DFT results

Boltzmann equation in r2SCAN+U gives AlWO<sub>4</sub> (aluminum tungsten oxide) in Cmmm (temperature: 300) (remark: without scattering by spins) a r2SCAN+U BTE lattice thermal conductivity κ<sub>lat</sub> at 300 K, averaged over x, y and z of 19.03 W/m·K, a r2SCAN+U phonon thermal conductivity at 300 K in the direction of poorest heat conduction of 16.84 W/m·K and a κ<sub>L</sub>,max/κ<sub>L</sub>,min (r2SCAN+U, 300 K) of 1.3.
Boltzmann equation in r2SCAN+U gives MnGe<sub>2</sub>O<sub>6</sub> in P4<sub>2</sub>/mnm (temperature: 300, grain: 20) (remark: without scattering by spins) a r2SCAN+U BTE lattice thermal conductivity κ<sub>lat</sub> at 300 K, averaged over x, y and z of 37.48 W/m·K, a lattice thermal conductivity along the least conductive direction at 300 K (BTE, r2SCAN+U) of 33.01 W/m·K, a ratio of maximum to minimum directional lattice thermal conductivity at 300 K from the Boltzmann transport equation with r2SCAN+U of 1.41 and a mean phonon thermal conductivity κ<sub>ph</sub> at 300 K and 20 nm grain size calculated using r2SCAN with a Hubbard U correction of 10.3 W/m·K.
Boltzmann equation in r2SCAN+U gives Pt<sub>2</sub>VO<sub>6</sub> (platinum vanadium oxide) in C2/m (temperature: 300, grain: 50) (remark: without scattering by spins) a r2SCAN+U BTE lattice thermal conductivity κ<sub>lat</sub> at 300 K, averaged over x, y and z of 8.37 W/m·K, a lattice thermal conductivity along the least conductive direction at 300 K (BTE, r2SCAN+U) of 4.82 W/m·K, a ratio of maximum to minimum directional lattice thermal conductivity at 300 K from the Boltzmann transport equation with r2SCAN+U of 2.30 and a mean phonon thermal conductivity κ<sub>ph</sub> at 300 K and 50 nm grain size calculated using r2SCAN with a Hubbard U correction of 3.0 W/m·K.
Boltzmann equation in r2SCAN+U predicts that KCuO<sub>2</sub> (potassium cuprate(III)) in Cmcm (temperature: 300) has a r2SCAN+U BTE lattice thermal conductivity κ<sub>lat</sub> at 300 K, averaged over x, y and z of 6.30 W/m·K, a r2SCAN+U phonon thermal conductivity at 300 K in the direction of poorest heat conduction of 2.10 W/m·K, a κ<sub>L</sub>,max/κ<sub>L</sub>,min (r2SCAN+U, 300 K) of 6.4, a mean relative phonon linewidth at 300 K (r2SCAN+U) of 2.5 % and a proportion of κ<sub>lat</sub> due to intermode phonon tunnelling at 300 K (Boltzmann transport, r²SCAN+U) of 4.05 %.